Simulation summary

Task: estimate the r2SCAN result for Ba1 Mn1 S3 (space group Pnma).
Answer: net spin moment 0.00 Bohr magnetons per atom

Q: What does r²SCAN+U+rVV10 give for Ni(H$_{2}$PO$_{4}$)$_{2}$·2H$_{2}$O (space group P2$_{1}$/c)?
A: The 3d-projected electron count per Ni site in the occupied bands is 8.2, the nickel 3d band centre (filled states only, valence band top at zero) is -1.92 eV, the 1s-projected electron count per H site in the occupied bands is 0.4, the hydrogen 1s band centre (filled states only, valence band top at zero) is -7.35 eV, the 3p-projected electron count per P site in the occupied bands is 1.1 and the phosphorus 3p band centre (filled states only, valence band top at zero) is -5.58 eV.

Task: estimate the r²SCAN+rVV10 result for Cs1 Ga1 Ge1 Se3 (space group Cmcm).
Answer: m$_{h}$* along c 0.15 mₑ, a-axis hole effective mass 0.55 mₑ and m$_{h}$* along b 1.2 mₑ

Task: estimate the r2SCAN result for Li2 Pu1 Sc1 Se4 (space group P2/m).
Answer: magnetic polarization J 0.32 T

Q: What does r2SCAN give for Fe1 Pt15 Zn4 (space group P4/mmm)?
A: The net spin moment is 0.00 Bohr magnetons per atom.

Q: What does r²SCAN+rVV10 give for Ca2 Cl5 In1 (space group Cmcm)?
A: The 5s-projected electron count per In site in the occupied bands is 1.9, the indium 5s band centre (filled states only, valence band top at zero) is -1.88 eV, the 5p-projected electron count per In site in the occupied bands is 0.8, the 3p-projected electron count per Cl site in the occupied bands is 5.7 and the chlorine 3p band centre (filled states only, valence band top at zero) is -2.62 eV.

Task: estimate the r²SCAN with spin–orbit coupling result for Cl6 Mg2 Zn1 (space group P$\bar{3}$1m).
Answer: r2SCAN E$_{g}$ w/ SOC 5.42 eV

Q: What does r²SCAN+U give for Be2 F6 Mn1 (space group C2/c)?
A: The m$_{e}$* at 13° from [10$\bar{1}$] is 0.65 mₑ, the m$_{e}$* at 22° from [101] is 0.66 mₑ and the m$_{e}$* along b is 0.67 mₑ.